First-principles data

Compound	Case	Method	Remark	Shortest nonbonded Cl···Hf distance between adsorbate Cl and surface Hf [Å]	Largest Δr(Si–Si) upon adsorption [Å]	Largest change in Si-Cl bond length on adsorption [Å]
Si2Cl6 adsorbate on a fluorinated m-HfO2(-111) slab, 18.3 F atoms/nm²	0.76 intact molecules per nm²	r²SCAN+rVV10	the surface is metastable, as it has a lower form	3.91	0.036	0.017